ωB97M-V//ωB97X-D3(BJ) gives the gas-phase dissociative ionization e⁻ + TaF4(OiPr) → TaF3(OiPr)⁺ + F + 2 e⁻ (remark: not checked against measurements) a thermochemical threshold energy at 0 K of 12.48 eV. optB88-vdW//rev-vdW-DF2 gives orthorhombic tungsten dioxide (remark: not checked against measurements) a harmonic free energy of formation at 200 °C (from solid W and O2 gas at 1 bar) of -1.855 eV/atom, a harmonic free energy of formation at 300 °C (from solid W and O2 gas at 1 bar) of -1.792 eV/atom and a harmonic free energy of formation at 400 °C (from solid W and O2 gas at 1 bar) of -1.729 eV/atom. optB88-vdW//rev-vdW-DF2 gives the reaction Al(dmap)Cl2* → Al(dmap)Cl* + Cl* on Al/Ni-terminated NiAl(110) (dmap: 1-dimethylamino-2-propoxide) (remark: the same calculation in rev-vdW-DF2 missed its lab check; the saddle has no imaginary mode on a rigid slab; the top lies below the separated reactants or products) an energy of the transition state relative to the gas-phase reactant of -1.79 eV. PBEsol on rescaled r2SCAN geometries gives a freestanding (10-10) thin film (t = 1.78 nm) of TaN (tantalum nitride) (P-6m2, hexagonal) (14 atomic layers, unlike faces with the top one Ta-terminated) (remark: not checked against measurements) an excess energy over the bulk crystal (0 K) of 0.227 eV/atom and an excess energy per nominal surface area (0 K) of 3.04 J/m². B2GP-PLYP-D3(BJ)//ωB97X-D3(BJ) predicts that gaseous GaH3(NMe3) (name: trihydrido(trimethylamine)gallium) (remark: not checked against measurements; the ion is at best metastable) has an anion vertical detachment energy (the anion is in loosely held pieces) of 0.97 eV. r2SCAN+rVV10 gives lone Zr atom on a substrate-free pristine 1H-MoSe2 single layer (at its deepest site) (remark: a lower state that displaces an atom of the sheet isn't counted) a distance from the sheet's mid-plane of 0.00 Å, a Bader charge of Zr of 1.61 e, a Hirshfeld moment of Zr of 0.00 μB, a net spin moment of 0 μB, a shortest Zr-Mo distance of 2.50 Å and a shortest Zr-Se distance of 2.52 Å. r2SCAN+rVV10 gives HfO2:(Y,Ta) in the polar Pca2₁ phase, on 3.12% and 3.12% of cation sites respectively (stress-free, one quasi-random Hf30YTaO64 cell, uniform polarization reversal through the tetragonal structure) (remark: this method missed its lab check; real films switch at far lower fields) an intrinsic coercive field from the path's steepest slope (forward) of 18.2 MV/cm and an intrinsic coercive field from the path's steepest slope (backward) of 18.3 MV/cm. CCSD(T)//ωB97X-D3(BJ) gives the gas-phase dissociative electron attachment e⁻ + InH(OEt) → InH⁻ + OEt (remark: not checked against measurements; a structure keeps a stray imaginary mode) a thermochemical threshold energy at 0 K of 1.54 eV.